We ran optPBE-vdW on Ta$_3$Nb$_3$As$_3$Sb$_2$P in C2 and found that its volume is 18.9 Å^3/atom. We ran r2SCAN meta-GGA on MnHgSeTe in P3m1 (remark: not the ground state) and found that its min. optical phonon freq. at Γ (imag. as negative) is 18.45 cm^-1. When Hf$_2$GaSb$_3$ in P$\bar{4}$m2 is calculated with DFT (PBEsol), the formation enthalpy is -0.52 eV atom⁻¹. We ran r²SCAN+rVV10 on ScTlSnBr$_6$ in P312 and found that its calculated energy band gap is 2.64 eV.